{"compound": "α-cristobalite SiO2(101) with 4.9 single silanols per nm²", "system": "N atom (in C2H7GaN; bonded to 2 H and Ga; accepting an H bond from O) of the adsorbed product of the step O-GaEt2* + NH3 → O-GaEt(NH2)* + C2H6 (earlier: GaEt3 binds at O-H and loses Et as C2H6), coverage 0.61 per nm²", "method": "r²SCAN on r²SCAN+rVV10 geometries", "remark": "the product may have lower forms", "initial-state Bader charge of N (no core hole) [e]": -1.37, "q_Bader(N) with the core hole (hole charge included) [e]": -1.26, "ΔN_Bader of the adsorbate (core-hole state minus ground state, overestimates charge transfer)": 0.18}
{"compound": "Cu(111) (clean surface)", "system": "N atom (bonded to 2 C and Ge; N-C 1.44 to 1.45 Å, N-Ge 1.82 Å; one of 2 alike) of intact adsorbed Ge(NMe2)4, adsorbed at an areal density of 1.14/nm²", "method": "r²SCAN on r²SCAN+rVV10 geometries", "remark": "the hole is probably overscreened in this small cell", "q_Bader(N) with the core hole (hole charge included) [e]": -1.21, "ΔN_Bader of the adsorbate (core-hole state minus ground state, overestimates charge transfer)": 0.46}
{"compound": "chlorinated α-Al₂O₃(0001) slab with a terminal Cl density of 5.1 nm⁻² and a bridging OH density of 5.1 nm⁻²", "system": "N atom (in C4H12NSi; bonded to 2 C and Si, and to Al of the surface) of the adsorbed product of the step O-H* + SiH2(NEt2)2 → O-SiH2(NEt2)* + HNEt2, adsorbed at an areal density of 0.73/nm²", "method": "r²SCAN on r²SCAN+rVV10 geometries", "remark": "the product may have lower forms", "initial-state Bader charge of N (no core hole) [e]": -1.55, "q_Bader(N) with the core hole (hole charge included) [e]": -1.36, "ΔN_Bader of the adsorbate (core-hole state minus ground state, overestimates charge transfer)": 0.21}
{"compound": "Ru(0001), with a quarter layer of O in hcp hollows (2×2)", "system": "N atom (bonded to 2 C and Hf, and to Ru of the surface; one of 2 alike) of intact adsorbed Hf(NEtMe)4, coverage 0.57 per nm²", "method": "r²SCAN on r²SCAN+rVV10 geometries", "initial-state Bader charge of N (no core hole) [e]": -1.18, "q_Bader(N) with the core hole (hole charge included) [e]": -1.18, "ΔN_Bader of the adsorbate (core-hole state minus ground state, overestimates charge transfer)": 0.57, "max–min spread in initial-state N 1s chemical shifts among like atoms [eV]": 0.17}